First-principles data

Heusler InFeCo2 / DFT (LDA) / Fermi-surface average of vF: 4.808 10⁵ m/s / largest local spin magnetic moment μ_spin: 2.739 Bohr magnetons
SnZnLa2O6 [P4/mmm] / MACE-MPA-0+D3(BJ) (machine-learned potential) / formation energy per atom: -2.60 eV/atom
WSSe, two-dimensional crystal, biaxial in-plane strain ε = +0.8% / DFT-r2SCAN (remark: doubtful) / CBM depth below vacuum: 4.36 eV
ScCuO2 [P3m1], constrained to the CuGaO2 lattice / DFT-PBE / Fermi-surface average of vF: 1.476 10⁵ m/s
MgZnNI [R3m], at 8 GPa / r2SCAN+SOC / V/N: 15.6 Å^3/atom
ordered Sn0.125Si0.875 [Cm] / DFT-r2SCAN / V/N: 21.7 Å^3/atom
ordered Mg0.6Zn0.4O [R-3m], P = 4 GPa / PET-OMAD-S+D3(BJ) (machine-learned potential) / V/N: 9.1 Å^3/atom
AgAuO [F-43m] / SevenNet-0 (machine-learned potential) / lowest q = 0 optical phonon frequency ν_opt (minus sign if imaginary): -200.9 cm⁻¹
CaHg5 [F-43m], on the lattice of CaGa5 / PBE+D4 (remark: doubtful) / density of states at the Fermi level: 0.348 states/eV per atom
Al6Au4Rb [P-6m2] / PET-OMat-S (machine-learned potential) / bulk modulus: 81 GPa
Li5SbO [F-43m] / DFT-PBEsol / volumetric mass density: 2.506 g/cm3 / average nearest-neighbor distance ⟨dNN⟩: 2.114 Å / lattice constant a: 7.703 Å / average nearest-neighbor distance at the 16-coordinate Sb site: 3.227 Å
GaFe [Pm-3m], constrained to the RuGa lattice / MACE-MPA-0 (machine-learned potential) (remark: without LO-TO splitting) / ω_max(Γ): 176 cm⁻¹